Calculations on Ti₂Sn₃O₁₀ (space group Cmm2) with r2SCAN yield a 3d orbital population per Ti atom (occupied states) of 1.9, a Ti 3d-band center vs. VBM (occupied states) of -3.45 eV, a 5s orbital population per Sn atom (occupied states) of 0.6, a Sn 5s-band center vs. VBM (occupied states) of -6.78 eV, a 5p orbital population per Sn atom (occupied states) of 0.8 and a Sn 5p-band center vs. VBM (occupied states) of -4.22 eV.
Calculations on YMn₂AsN (space group Cmcm) with r2SCAN yield a 4d orbital population per Y atom (occupied states) of 1.8, an occupied Y 4d band centre relative to EF of -3.14 eV, a 3d orbital population per Mn atom (occupied states) of 5.6, an occupied Mn 3d band centre relative to EF of -2.87 eV, a 4s orbital population per As atom (occupied states) of 1.6 and an occupied As 4s band centre relative to EF of -12.32 eV.
Calculations on antiperovskite Co₃CuN with r2SCAN yield a 3d orbital population per Co atom (occupied states) of 7.7, an occupied Co 3d band centre relative to EF of -2.82 eV, a 3d orbital population per Cu atom (occupied states) of 9.8, an occupied Cu 3d band centre relative to EF of -2.89 eV, a 2p orbital population per N atom (occupied states) of 4.4 and an occupied N 2p band centre relative to EF of -7.29 eV.
Calculations on CaPbGeCl₆ (space group P4₂nm) with r2SCAN+rVV10 yield a 6s orbital population per Pb atom (occupied states) of 2.0, a Pb 6s-band center vs. VBM (occupied states) of -6.36 eV, a 6p orbital population per Pb atom (occupied states) of 1.2, a 4s orbital population per Ge atom (occupied states) of 2.0, a Ge 4s-band center vs. VBM (occupied states) of -5.70 eV and a 4p orbital population per Ge atom (occupied states) of 1.4.
Calculations on SrMg₂Cu₉ (space group P6₃/mmc) with r2SCAN yield a 3d orbital population per Cu atom (occupied states) of 9.8 and an occupied Cu 3d band centre relative to EF of -3.17 eV.
Calculations on Y₂Pt₄CuAl₃ (space group P4̄m2) with r2SCAN yield a 3p orbital population per Al atom (occupied states) of 2.3 and an occupied Al 3p band centre relative to EF of -3.63 eV.
Calculations on RaPb₂O₂Te (space group P2₁/m) with r2SCAN+rVV10 yield a 5s orbital population per Te atom (occupied states) of 1.8, a Te 5s-band center vs. VBM (occupied states) of -9.97 eV, a 5p orbital population per Te atom (occupied states) of 4.7 and a Te 5p-band center vs. VBM (occupied states) of -1.23 eV.
Calculations on La₆YAl (space group P4/mmm) with r2SCAN yield a 3p orbital population per Al atom (occupied states) of 2.0 and an occupied Al 3p band centre relative to EF of -1.22 eV.
With r2SCAN+rVV10, we obtain for TaSe₂ (space group P6₃mc) a 5d orbital population per Ta atom (occupied states) of 3.9, a 4p orbital population per Se atom (occupied states) of 4.3 and an occupied Se 4p band centre relative to EF of -3.82 eV.
With r2SCAN+rVV10, we obtain for La₆P₃TeS₂ (space group C2/m) a 5d orbital population per La atom (occupied states) of 2.0, a 4f orbital population per La atom (occupied states) of 0.2, an occupied La 4f band centre relative to EF of -2.40 eV, a 3p orbital population per P atom (occupied states) of 3.8, an occupied P 3p band centre relative to EF of -2.59 eV and a 5s orbital population per Te atom (occupied states) of 1.5.
Calculations on Ba₂NiPaO₆ (space group Fm3̄m) with r2SCAN+U yield a 5f orbital population per Pa atom (occupied states) of 1.7, an occupied Pa 5f band centre relative to EF of -2.41 eV, a 2p orbital population per O atom (occupied states) of 4.9 and an occupied O 2p band centre relative to EF of -2.55 eV.
Calculations on LaIr₅Si₂ (space group Immm) with r2SCAN yield a 5d orbital population per La atom (occupied states) of 2.2, an occupied La 5d band centre relative to EF of -3.00 eV, a 4f orbital population per La atom (occupied states) of 0.2, an occupied La 4f band centre relative to EF of -1.81 eV, a 5d orbital population per Ir atom (occupied states) of 8.0 and an occupied Ir 5d band centre relative to EF of -3.03 eV.
With r2SCAN, we obtain for MnZn₈ (space group I4/mmm) a 3d orbital population per Mn atom (occupied states) of 5.9, an occupied Mn 3d band centre relative to EF of -2.97 eV, a 3d orbital population per Zn atom (occupied states) of 10 and an occupied Zn 3d band centre relative to EF of -7.94 eV.
Calculations on V₄SiAs₂ (space group I4/mcm) with r2SCAN yield a 3d orbital population per V atom (occupied states) of 4.0, an occupied V 3d band centre relative to EF of -2.08 eV, a 3p orbital population per Si atom (occupied states) of 3.0, a 4s orbital population per As atom (occupied states) of 1.6, an occupied As 4s band centre relative to EF of -11.87 eV and a 4p orbital population per As atom (occupied states) of 3.8.
With r2SCAN+U+rVV10, we obtain for RbFe₂Cl₈ (space group C2/m) a 4p orbital population per Rb atom (occupied states) of 6.0, an occupied Rb 4p band centre relative to EF of -8.64 eV, a 3d orbital population per Fe atom (occupied states) of 5.8, an occupied Fe 3d band centre relative to EF of -5.33 eV, a 3p orbital population per Cl atom (occupied states) of 5.5 and an occupied Cl 3p band centre relative to EF of -1.56 eV.
Calculations on C₂₀H₃₀Li₂N₂O₁₂ (space group P1̄) with r2SCAN+rVV10 yield a 1s orbital population per H atom (occupied states) of 0.5 and a H 1s-band center vs. VBM (occupied states) of -7.00 eV.